DFT results

Crystal & Case & Functional & Remark & Result \\
\hline
LiF(100) & ligand transfer F* + HfCl4 → Cl* + HfFCl3, which hands Cl to a top Li atom (originally bonded to 5 F), 1.18 nm² cell & RPBE//r2SCAN+rVV10 & not checked against measurements & adsorption energy before reaction (negative if bound) 0.03 eV; reaction energy (from the separated reactants to the separated products) 0.21 eV \\
tetragonal (P42/nmc) HfO2 with S on 3.12% of the anion sites & Hf32O62S2 periodic cell, no epitaxial constraint, relaxed lattice & r2SCAN+rVV10 & this method missed its lab check; the tetragonal cell is distorted, and is tetragonal only on average & energy relative to the polar Pca21 phase 60.3 meV per formula unit \\
an O vacancy holding one H in amorphous In-Al oxide (In:Al = 2:1) & - & HISS & a learned potential made the glass; not checked against measurements; leaves out levels buried in the valence band; some of its traps are shallow in r2SCAN, and may ionise in a larger cell & standard deviation over sites of the filled Kohn-Sham defect level (charge -1) 0.44 eV \\
non-crystalline Si2N2O with 1.7 NH2, 3.4 OH and 3.4 NH terminations per nm² & O atom (in O4Ru; bonded to Ru; accepting an H bond from O) of reacted RuO4 (turned into H2NO4Ru (with NH2 from the slab, on Si)), surface coverage 0.85 nm⁻² & r2SCAN+rVV10 & one small patch, and a learned potential made the glass; the surface is metastable, as it has a lower form; other products may be lower & bond length O-Ru 1.74 Å; hydrogen-bond length from H to its acceptor (accepted from O) 1.94 Å; height above the adsorbate-free surface's top heavy atom 1.4 Å \\
α-cristobalite SiO2(101) surface with 4.9 single silanol groups per nm² & C atom (in a molecule with no bond to the surface; bonded to 2 H, N and C; one of 2 alike) of intact adsorbed HNEt2, surface coverage 0.61 nm⁻² & r2SCAN+rVV10 & at best metastable, as a reacted form is lower & shortest bond length C-H 1.09 Å; longest bond length C-H 1.10 Å; bond length C-N 1.47 Å; bond length C-C 1.51 Å; height above the adsorbate-free surface's top heavy atom 1.8 Å \\
metal-ferroelectric-metal stack of (001)-oriented P4mm BaTiO3 and Cr(001) electrodes at zero bias & 16 cation planes thick, ending in TiO2 below and BaO above, bcc Cr strained to fit the film, abrupt single-domain model, polarized away from the top interface, reached by spontaneous reversal from the opposite polarity, planes counted from the interface that the polarization points away from & r2SCAN+rVV10 & not checked against measurements & out-of-plane polar cation-anion offset in cation plane 13 0.11 Å; out-of-plane polar cation-anion offset in cation plane 14 0.12 Å; out-of-plane polar cation-anion offset in cation plane 15 0.10 Å; out-of-plane polar cation-anion offset in cation plane 16 0.08 Å \\
manganese-containing Σ = 3 (111)[1-10] symmetrical tilt (coherent twin) boundary in face-centred cubic Ir & solute in place of Ir, solute density per area 3.12 nm⁻² & PBEsol & - & magnetic moment of the Mn solute 2.60 μB \\
a-SiOₓ with x = 1.75 and one extra Mo atom & charge q = +3, E_F − E_VBM = E_g/2, mean of the per-cell minimum-energy sites & DD-PBE0 on r2SCAN geometries & not checked against measurements; the glass is a bond-switching model & solution energy (against a free Mo atom) 4.37 eV \\
Ga-Zn-O in the amorphous phase (Ga:Zn at. ratio 5:1) & O atom (bonded to 3 Ga; 3.66 Å from the defect) at interstitial H (charge +1; as a hydroxyl; nearest metals Ga at 2.5 Å, Ga at 2.6 Å, Ga at 3.1 Å, Ga at 3.4 Å and Ga at 3.5 Å) & r2SCAN & such values missed their lab check; a learned potential made the glass & quadrupole coupling C_Q of ¹⁷O 4.77 MHz; field-gradient asymmetry η 0.77 \\
N on Si's site with added H near the interface of pseudomorphic Si0.75Ge0.25 on Si(001) & 0.3 angstroms inside the Si0.75Ge0.25 from interface 1 & r2SCAN & one site in one model; the passivant doesn't stay bonded at the defect; not checked against measurements & binding energy (positive if bound) relative to interstitial H 8.3 Å into the Si0.75Ge0.25 (Fermi level at the VBM of Si0.75Ge0.25) 1.58 eV; binding energy (positive if bound) relative to interstitial H 8.3 Å into the Si0.75Ge0.25 (Fermi level at mid-gap of Si0.75Ge0.25) 1.80 eV; binding energy (positive if bound) relative to interstitial H 8.3 Å into the Si0.75Ge0.25 (Fermi level at the CBM of Si0.75Ge0.25) 1.29 eV \\
amorphous InGaZnO4 of low density (4.75 g/cm³) & In atom (bonded to 5 O; 3.41 Å from the defect) at an O vacancy with one H 4.1 Å away (charge +1; as H on metal; the missing O was bonded to 2 Ga and 1 Zn; the metals nearest to the vacant site are Zn at 2.0 Å, Ga at 2.5 Å, Ga at 3.3 Å, In at 3.6 Å and In at 3.7 Å) & HSE06 on r2SCAN geometries & such values missed their lab check, which had only other elements; a learned potential made the glass; includes a lasting rearrangement of the glass & quadrupole coupling C_Q of ¹¹⁵In 268 MHz \\
a free-standing (001) film of 6 cation layers cut from tetragonal (P42/nmc) Hf0.5Zr0.5O2 & indexed on a 3.6 × 3.6 × 5.2 Å cell, Hf and Zr in alternate planes, with 1 × (O replaced by 2 Cl) on each face per 26 Å² cell & one-shot HSE06 on r2SCAN+rVV10 orbitals and geometries & not checked against measurements; it may have no barrier to the lower form; only metastable & surface energy (mean of both faces, relative to the crystal and free HCl and H2O at 0 K) 1.24 J/m²; energy relative to the bulk monoclinic (P21/c) phase and free HCl and H2O at 0 K 455.2 meV per cation \\
O(2×1)/Mo(110) with threefold-hollow adsorption at θ_O = 0.5 & O atom (in C9H21O3Ti; bonded to C and Ti; one of 2 alike) of reacted Ti(OiPr)4 (split into C9H21O3Ti (on Mo and O) and C3H7O (on Mo)), surface coverage 0.55 nm⁻² & r2SCAN on r2SCAN+rVV10 geometries & other products may be lower & Bader charge of O (ground state) -1.11 e; Bader charge of O (with the core hole, counting its charge) -0.69 e; adsorbate's gain of Bader electrons with the core hole (which overstates the charge transfer) 0.54; range of the initial-state O 1s shifts over the like atoms (highest less lowest) 0.12 eV \\
a-In–Ga–Zn–O with cation ratio In:Ga:Zn = 2:1:3 & Ga atom (neighbours O at 1.81, 1.83, 1.88 and 1.98 Å; nearest metal In at 2.99 Å; 2.44 Å from the defect) at interstitial H (charge +1; as a hydroxyl; nearest metals Ga at 2.4 Å, Zn at 2.6 Å, Zn at 2.7 Å, In at 2.7 Å and Ga at 3.0 Å) & HSE06 on r2SCAN geometries & such values missed their lab check; a learned potential made the glass & quadrupole coupling C_Q of ⁷¹Ga 27.3 MHz; field-gradient asymmetry η 0.51 \\
gallium arsenide (GaAs) & Zr_Ga defect, charge 0, spin 1/2, about D2 symmetry, nucleus: Ga with 4 As at 2.44 to 2.46 Å, 4.06 Å from the atom with the most spin, mean of 4 alike & PBEsol on HSE06 geometries & - & net spin on the atom (in its Voronoi cell) 0.018 electrons \\
HCl-modified H-Si(110) (originally one H on each top Si, 1.6 HCl/nm² added) & recoil ejection of Cl from the surface, kick along the outward normal to the Cl atom, which has 1 Cl-Si bond to the surface and is outermost, 1.25 nm² cell at 0 K, one trajectory after a recoil of 4.276 eV, the departing fragment being the kicked atoms with any ligands that hung on them, less any that have broken away & r2SCAN molecular dynamics & - & rise of the departing fragment (at 221.21 fs) 3.50 Å \\